monoclinic In2Ga3AlSb4As2 in Cm, #8 | r2SCAN+D4 (remark: doubtful: it includes the strain energy of another functional's geometry) | mixing energy relative to In2Ga3AlAs6 and In2Ga3AlSb6 in the Cm structure: 33.61 meV per atom
monoclinic In2Ga3AlSb5As in Cm, #8 | DFT (PBEsol) | mixing energy relative to In2Ga3AlAs6 and In2Ga3AlSb6 in the Cm structure: 17.03 meV per atom
monoclinic In2Ga3AlSb3As3 in Cm, #8 | DFT (PBEsol) | mixing energy relative to In2Ga3AlAs6 and In2Ga3AlSb6 in the Cm structure: 19.97 meV per atom